DFT-PBEsol gives randomly distributed Al_Si substitutional defects in Si₂Ti in No. 70 (2.9 defects per 100 lattice sites, i.e. 4% of the Si sublattice) a typical nearest-neighbor distance d(Al–Al) of 4.81 Å, a typical distance d(Al–Ti) to the closest Ti atom of 2.60 Å, a typical distance d(Al–Si) to the closest Si atom of 2.55 Å, a typical nearest-neighbor distance d(Ti–Ti) of 3.15 Å, a typical distance d(Ti–Si) to the closest Si atom of 2.54 Å and a typical nearest-neighbor distance d(Si–Si) of 2.52 Å.
TASK on r2SCAN geometries predicts that F-43m GaSb containing 5.5×10²⁰ cm⁻³ of Ge_Sb defects (3.12% of Sb sites) (periodic doping, neutral charge state, lattice vectors held at pristine r2SCAN+rVV10 values, SOC off) (remark: not checked against measurements) has a VBM position above EF of 0.268 eV and an E_CBM − EF of 1.130 eV.
PBEsol on HSE06 geometries gives B on C's site next to B on C's site in 3C-SiC in F-43m (3C polytype, charge +1, spin 1/2, about Cs symmetry, nucleus: Si with 3 C at 1.88 to 1.89 Å and 1 B at 1.94 Å, 1.94 Å from the atom with the most spin, mean of 2 alike) (remark: probably depends on the cell's size) a spin-up minus spin-down electron count in the atom's Voronoi cell of 0.003 electrons.
DFT-HSE06 predicts that Fe on Ti's site in rutile TiO2 in P42/mnm (net spin 5 μB at charge -1 and 4 μB at charge -2) (remark: the carrier changes its orbital on the way; depends on the cell's size; such barriers missed their lab check, and real ones can be far lower) has a Marcus-theory energy barrier to electron capture, initial charge -1 of 0.00 eV.
DFT-r2SCAN gives substitutional germanium on an copper site in a-Cu₅₀Ta₅₀ (mean of the per-site values) (remark: not checked against measurements; a learned potential made the glass; only 2 sites gave a value) a substitution energy with bulk Ge and bulk Cu as reference states of -0.67 eV.
DFT-HSE06 predicts that the Hf_Al–Hf_Al pair in α-Al₂O₃ (energetically preferred configuration in each charge state) (remark: the supercell may bias an open shell's anisotropy; not checked against measurements) has a ΔEf (q = -1, EF = E_VBM) at a hydrostatic volume change ΔV/V0 = -1.5% of 622 meV, a ΔEf (q = -1, EF = E_VBM) at a hydrostatic volume change ΔV/V0 = +1.5% of -603 meV, a formation enthalpy change of the defect in charge state -1 with -2% equibiaxial strain in the (001) plane, Fermi energy at the valence-band edge of 1133 meV, a formation enthalpy change of the defect in charge state -1 with +2% equibiaxial strain in the (001) plane, Fermi energy at the valence-band edge of -1319 meV, a change in defect formation energy at -1% strain under uniaxial stress along [100] for charge state -1, most favorable orientation, Fermi level at the VBM of 177 meV and a change in defect formation energy at +1% strain under uniaxial stress along [100] for charge state -1, most favorable orientation, Fermi level at the VBM of -276 meV.
r2SCAN+rVV10//rev-vdW-DF2 predicts that SiH₃CH₃* → SiH₂CH₃* + H* on Co/Si-terminated CoSi(100) with 2.6 acac per nm² (1.56 nm² cell, acac: acetylacetonate) (remark: the same calculation in rev-vdW-DF2 missed its lab check on clean surfaces' barriers; the slab's lower magnetic state isn't used) has an intrinsic activation energy of the surface step, from the adsorbed reactant of 0.02 eV and a reverse barrier height, Eb,rev, from products at infinite separation on the surface of 0.09 eV.
rev-vdW-DF2 gives the band of the Ge-H stretch of GeH bonded to three Ge (4 modes per cell) at the reacting site after the step Ge-H* + MoO2Cl2 → Ge-MoO2Cl* + HCl on Ge(111) with 100% of its topmost atoms present as Ge–H (one H each) (cell area 1.2 nm²) (remark: the product may have lower forms) an average length of the bonds undergoing the stretching vibration of 1.556 Å.
RPBE predicts that V_O near the a-SiO₂/β-Ga₂O₃(2̄01) interface (5.1 Å into the amorphous SiO2 from interface 1, total charge 0, reaction: Si-Si + a free H atom → Si• + H-Si, or a bridge of H) (remark: one path at one site in one model; not checked against measurements) has a relative energy of the transition state, referenced to the neutral site plus a free H atom of 0.34 eV and a ΔEFS vs. the neutral site and an isolated H atom of -0.85 eV.
LAK ΔSCF on r2SCAN geometries predicts that an O atom (neighbours Ga at 1.84 Å (which has 4 O), Zn at 1.87 Å (4 O), In at 2.19 Å (6 O); 2.65 Å from the defect) at an O vacancy (charge +2; the missing O was bonded to 2 In and 1 Zn; nearest metals In at 2.3 Å, In at 2.5 Å, Zn at 2.8 Å, Ga at 2.9 Å and Ga at 3.0 Å) in amorphous In-Ga-Zn oxide (In:Ga:Zn = 2:1:3) (remark: not checked against measurements; a learned potential made the glass; without the cell's charged background, about 0.2 eV higher per unit of positive charge) has an O 1s BE shift vs. mean O BE of the defect-free film of 0.39 eV.
ωB97X-D3(BJ) gives the reactant complex of the gas-phase reaction MoOCl4 + Si(OH)3(Si(OH)3) → MoO(Si(OH)3)Cl3 + SiCl(OH)3 (singlet; second reactant: a molecular model of an oxygen vacancy, which is an Si-Si bond; surface modeled: silica) a ΔS with respect to the free reactants at 298 K and 1 bar of -176.4 J/(mol K), a length of the extra molybdenum-oxygen bond connecting the two reaction partners of 2.36 Å, a Mayer bond order of the additional Mo–O bond between the two reactants of 0.22 and a q_Hirshfeld (first reactant fragment) of -0.03 e.
DFT-PBEsol predicts that the band of the antisymmetric Hf-N stretch of N bonded to two C and Hf (mixed with the rock of CH3 bonded to N; one mode per cell) at the reacting site after the step N-H* + Hf(NMe2)4 → N-Hf(NMe2)3* + HNMe2 on β-Si₃N₄(101̄0) with surface densities of 4.5 nm⁻² for NH₂ and 4.5 nm⁻² for NH (cell area 1.3 nm²) (remark: not checked against measurements; the product may have lower forms; less sure, as it couples to atoms that were held; rough, from few k-points) has an IR band intensity per simulation cell (sum over both field directions parallel to the surface) of 28 km/mol.
harmonic transition-state theory on RPBE//rev-vdW-DF2 gives the reaction AlH3(N(CH3)3)* → AlH3* + N(CH3)3* on Al-terminated Al3Ti(110) precovered with 17.1 Al per nm² (surface cell area 1.4 nm²) (remark: may be too fast, as any rise to the separated fragments isn't counted) a log10(kf/s⁻¹) at 200 °C of 6.0, a log10(kf/s⁻¹) at 300 °C of 7.3, a log10(kf/s⁻¹) at 400 °C of 8.2 and a log10 of the reaction probability per gas-surface collision at 300 °C of -9.4.
LC-ωPBE-D3(BJ)/SMD//B3LYP-D4 gives the cleavage by HF with HCl of the Si–N bond of Si(OSiH₃)₃–NHSiH₃, a silicon oxynitride cluster, in aqueous medium (3 extra explicit H2O, [preassociated etchant] = 1 M, associative mechanism) (remark: this method missed its lab check) a free energy of the pre-reaction complex with respect to the isolated reactants at 25 °C of 15.3 kJ/mol, a G_rel of the 1st TS (Si–F formation with 2-fold H transfer, 25 °C, separated reactants as reference) of 36.8 kJ/mol, a free energy of the adduct intermediate relative to the isolated reactants at 25 °C of -1.5 kJ/mol, a G_rel(TS2) at 25 °C (Si–N bond rupture, isolated reactants = 0) of 15.9 kJ/mol and a G_rel of the product complex (25 °C, reference: infinitely separated reactants) of -58.5 kJ/mol.
DFT-r2SCAN gives cleavage on the (01-12) plane of WC in P-6m2 (WC-type structure, cut between atomic planes 0.41 Å apart, with C outermost on one side and W on the other) (remark: r2SCAN probably overstates the clean faces' magnetism) a decohesion stress at 1.05 Å opening without atomic relaxation of 57.2 GPa, a decohesion stress at 1.4 Å opening without atomic relaxation of 33.5 GPa, a decohesion stress at 1.9 Å opening without atomic relaxation of 14.8 GPa, a decohesion stress at 2.6 Å opening without atomic relaxation of 5.58 GPa and a decohesion stress at 3.6 Å opening without atomic relaxation of 1.42 GPa.
DD-RSH-CAM predicts that a Na_Al center in ordered In₀.₅Al₀.₅P in No. 115 (remark: a further charge may be stable) has a q_min (lowest stable charge state) of -2 e.
RPBE + transition-state theory with a kT/h prefactor predicts that a normal Si-O bond in the near-interface region of SiO₂ on the polar faces of 4H-SiC (1.7 Å into the amorphous SiO2 from interface 1, the Si face, (0001), of 4H-SiC against SiO2, total charge 0, reaction: among the atoms of Si-O + HF, a step that breaks F-H and forms Si-F and O-H) (remark: one path at one site in one model; a more direct path may be much lower; not checked against measurements) has a log10 of the zero-point-energy-corrected forward reaction frequency in Hz (s⁻¹) at 125 °C of 2.0 and a log10 of the zero-point-energy-corrected forward reaction frequency in Hz (s⁻¹) at 400 °C of 6.7.
r2SCAN+rVV10 predicts that the band of the O-H stretch of OH bonded to Ga and In (one mode per cell) at the reacting site after the step O-HfCl3* + H2O → O-HfCl2(OH)* + HCl (earlier: HfCl4 binds at O-H and loses Cl as HCl) on a-InGaZnO₄ (6.9 OH/nm²) (cell area 1.2 nm²) (remark: such values missed their lab check in r2SCAN+rVV10; one small patch, and a learned potential made the glass; other bonds also changed, which the equation doesn't show; the product may have lower forms) has a harmonic frequency of 3736 1/cm, a band position with Morse anharmonic correction of 3547 1/cm and a harmonic band position after H → D exchange of 2720 1/cm.
PBEsol on HSE06 geometries predicts that Os on Sn's site in rutile SnO2 in P42/mnm (charge +3, spin 1/2, about D2h symmetry, nucleus: Sn with 6 O at 2.05 to 2.12 Å, 5.87 Å from the atom with the most spin, mean of 4 alike) has a spin-up minus spin-down electron count in the atom's Voronoi cell of 0.001 electrons.
r2SCAN+rVV10 predicts that the reaction I* + H* → HI(g) (recombinative desorption) at the two atoms of one dimer (Si-I and Si-H) on 2×1-reconstructed Si(001) with all other surface sites terminated by Cl (2.36 nm² supercell) (remark: the saddle may be that of another motion) has a Δμz per cell at the TS relative to the surface before reaction (z along the outward normal) of 0.35 e Å, a Hirshfeld partial charge of the reacting I at the TS of 0.25 e and a Hirshfeld partial charge of the reacting H at the TS of 0.07 e.
r2SCAN+rVV10 gives Ga+Y co-substituted AlN in the zinc blende structure (cation site fractions: Ga 12.5%, Y 12.5%) (relaxed lattice parameters and positions (zero stress), one Al₃₆Ga₆Y₆N₄₈ SQS, no configurational averaging) (remark: not checked against measurements) a total energy relative to the wurtzite structure of 46.6 meV per formula unit.
r2SCAN+rVV10 gives a surface Zn atom (bonded to 3 O, and to N of the adsorbate; 1.2 Å below the adsorbate-free surface's top heavy atom; one of 2 alike) beside the adsorbed product of the step OH* + NH3 → NH2* + H2O on hydroxylated wurtzite ZnO(0001), with 5.6 bridging OH per nm² (coverage 0.92 per nm²) (remark: the slab has an unscreened polarization field; the product may have lower forms) a smallest bonded Zn–O distance of 1.97 Å, a longest Zn–O bond length of 1.99 Å and a Zn–N bond length to the adsorbate of 2.03 Å.
DFT-HSE06 predicts that interstitial O near the interface of Al2O3 on 4H-SiC(0001) (4.6 Å into the amorphous Al2O3 from interface 2, the C face, (000-1), of 4H-SiC against Al2O3, bonded to 3 Al at charge -2, Fermi level at the VBM of 4H-SiC, against O2 molecules) (remark: one site in one model; not checked against measurements) has a formation energy, charge state -2 of 0.18 eV.
DFT-r2SCAN predicts that a free-standing [100] nanowire (d = 1.47 nm) of AlOs in No. 221 (38-atom Al₁₉Os₁₉ repeat unit, axial transport at 300 K) (remark: not checked against measurements; magnetic here, unlike the bulk, perhaps spuriously; functionals differ widely on its moments) has a ballistic Landauer conductance of 17.9 G₀, a specific ballistic conductance Gb/A of 0.813 ×10¹⁵ S/m², a ballistic G/A as a fraction of the bulk value of 0.646, a ratio of electrical conductivity to that of the bulk for a common constant relaxation time of 0.443 and a G↑/(G↑ + G↓) in the ballistic limit (↑ = majority spin) of 48 %.